| formula | space group | system | theory | remark | result |
|---|---|---|---|---|---|
| HfC | Fm$\bar{3}$m | Ag impurity, rich limits from the elemental reference phases or the onset of spontaneous vacancy formation, neglecting secondary compound phases | PBEsol on r²SCAN geometries | the same calculation in r2SCAN missed its lab check | equilibrium E$_{a}$ for C-vacancy-assisted diffusion from the ground-state site, Hf-rich 3.52 eV; activation energy for C-vacancy-mediated diffusion at equilibrium under C-rich conditions, referenced to the most stable site 4.73 eV |
| ZrC | Fm$\bar{3}$m | Si impurity, rich limits from the elemental reference phases or the onset of spontaneous vacancy formation, neglecting secondary compound phases | RPBE on r²SCAN geometries | the same calculation in r2SCAN missed its lab check | equilibrium E$_{a}$ for C-vacancy-assisted diffusion from the ground-state site, Zr-rich 2.35 eV; activation energy for C-vacancy-mediated diffusion at equilibrium under C-rich conditions, referenced to the most stable site 3.23 eV |